Crystal & Space group & Functional & Result \\
\hline
MoZn & I4/mmm & DFT-r2SCAN & absorption of a small sphere in water (400 to 700 nm) 11 μm²/μm³; absorption of a small sphere in water (700 to 1350 nm) 4.2 μm²/μm³ \\
Rb₂GeOTeSe & C2/m, no. 12 & r²SCAN+rVV10 & quadrupole coupling size (O) 6.01 MHz; highest NQR line (O) 1.64 MHz; field gradient Vzz (Te) 65.0 ×10²¹ V/m²; field gradient's asymmetry (Te) 0.00; field gradient Vzz (Se) 35.8 ×10²¹ V/m²; field gradient's asymmetry (Se) 0.17 \\
TiPd₉Sn₂ & P4/mmm, no. 123 & DFT-r2SCAN & states at Fermi level with spin-orbit coupling 0.21 per eV per atom \\
Dy₂AlGe₂ & P4/mbm, no. 127 & DFT-r2SCAN & unscreened plasma energy of free electrons 3.23 eV; least unscreened plasma energy over polarisations 2.94 eV; lowest plasmon 15.77 eV; sunlight absorbed by an opaque piece 47 %; daylight through a 10 nm film 17 %; width of hyperbolic range 0.00 eV \\